Simulation summary

Cu2Al2Te3Se (space group C2), face: (1 0 1); a search for surface states (r2SCAN+rVV10); theoretical gap at the face 0.72 eV
CaGa2Sb2O7 (space group R32, No. 155), face: (1 1 0), atoms: as cut; a search for surface states (r2SCAN); theoretical gap at the face 0.21 eV
α-silver antimony sulfide (space group C2/c, No. 15), face: (0 0 1); a search for surface states (r2SCAN+rVV10); theoretical gap at the face 1.28 eV
Sr3GeO (space group Pnma); a search for surface states (r2SCAN); theoretical gap at the face 0.14 eV
BaCu2SnSe4 (CBTSe) (space group Ama2, No. 40), face: (0 1 0); a search for surface states (r2SCAN); theoretical gap at the face 0.56 eV
SrCu2GeSe4 (space group Ama2), face: (0 1 0); a search for surface states (r2SCAN) (remark: may differ on a face or cut of like energy); theoretical gap at the face 0.77 eV
InAlO3 (space group P63/mmc, No. 194), face: (1 0 0), atoms: as cut; a search for surface states (r2SCAN); theoretical gap at the face 1.03 eV
chalcopyrite BeGeP2, face: (1 1 0); a search for surface states (r2SCAN); theoretical gap at the face 0.70 eV
GaAlN2 (space group P3m1, No. 156); a search for surface states (r2SCAN); theoretical gap at the face 2.64 eV